DFT results

HSE06 hybrid DFT predicts that CuAuZr2 (Cmmm) (remark: without LO-TO splitting) has a highest optical phonon frequency at Γ of 225 1/cm. HSE06 hybrid DFT predicts that MgZn5Te6 (Pmm2) has a theoretical minimum direct band gap of 2.328 eV. HSE06 hybrid DFT predicts that GaNb (Cmcm) ((010) in-plane biaxial strain of -1.5%) (remark: without LO-TO splitting) has a highest optical phonon frequency at Γ of 317 1/cm. HISS+SOC gives AlBa2SbO6 (Fm-3m) an electron effective mass m* of 0.31 m0. r2SCAN+D4 gives In2MgSeS3 (P1) (+3.6% strain applied along the [100] axis) a volume per atom of 26.2 Å^3/atom. r2SCAN+D3(BJ) gives Zr3SeS2H3Cl3 (Cm) a calculated density of 4.206 g/cc, an average nearest-neighbor distance of 2.323 Å, a unit-cell parameter a of 6.082 Å, a unit-cell parameter b of 10.53 Å, a c-axis length of 6.791 Å and an interaxial angle β in the conventional cell of 107.3 °. optB88-vdW gives Cu5Sr (F-43m) (remark: without LO-TO splitting) a highest optical phonon frequency at Γ of 245 1/cm. GW (G0W0@PBE) predicts that half-Heusler titanium cobalt antimonide ((001)-plane biaxial strain: +2.4%, cell clamped out of plane) has a theoretical minimum direct band gap of 1.923 eV. r2SCAN meta-GGA predicts that VPt5 (Cmmm) (on the lattice of TiPt5) (remark: without LO-TO splitting) has a highest optical phonon frequency at Γ of 213 1/cm. DFT (PBEsol) gives Ga3CuSb2Te2 (P-4m2) a min. optical phonon freq. at Γ (imag. as negative) of 45.58 1/cm. PET-OMat-S (machine-learned potential) gives RhPd (P-6m2) a volume per atom of 14.7 Å^3/atom. PET-MAD-S 1.6 (machine-learned potential) gives Ti3W5 (P-4m2) (remark: without LO-TO splitting) a highest optical phonon frequency at Γ of 308 1/cm.